Simulation summary

| crystal | space group | system | functional | emission width at 300 K (hole capture at charge 0) [eV] |
|---|---|---|---|---|
| In3AlAs4 | P-43m | Bi on In's site, an ordered alloy | HSE06 | 0.20 |